Computed values

Compound	Symmetry	System	Method	Remark	Result
Ti4/Cu(111)	-	lowest in energy among the flat-lying isomers	r2SCAN+rVV10	-	shortest Ti-Ti bond length in the cluster 2.55 angstrom; d_min to surface Cu 2.52 angstrom; sum of the Bader charges of the cluster atoms 2.34 e; net Hirshfeld spin moment of the cluster 0.7 Bohr magnetons; binding energy of the cluster to the surface, relative to the free cluster in the same frozen geometry (positive if bound) 9.53 eV
cleavage of Ir(CH₂CHCH₂)(CH₂CCH₂)* into Ir(CH₂CHCH₂)* and CH₂CCH₂* on IrSi(011) terminated by Si (axis convention b < a < c)	-	-	r2SCAN+rVV10//rev-vdW-DF2	the same calculation in rev-vdW-DF2 missed its lab check	activation energy from the adsorbed reactant 0.86 eV
Cl/Si(100)-(2×1) at one Cl per dimer atom	-	PH3 adsorbed, supercell area 1.18 nm², p_gas = 10 Pa	transition-state theory on optB88-vdW//r2SCAN+rVV10	not checked against measurements	log10(equilibrium coverage) of the molecularly adsorbed species at 250 °C, as a fraction of sites and with reactions neglected -7.9
zinc-blende InP	F-43m	H on P's site, charge +2, H relaxed off the site, no free-carrier scattering, 1e20 defects/cm³	r2SCAN + T-matrix and Boltzmann transport	this method missed its lab check on dopants that give free carriers; the defect's scattering is probably a little low	lattice contribution to the thermal conductivity at 200 K 20.2 W/(m K); lattice contribution to the thermal conductivity at 400 K 12.4 W/(m K); lattice contribution to the thermal conductivity at 600 K 9.09 W/(m K)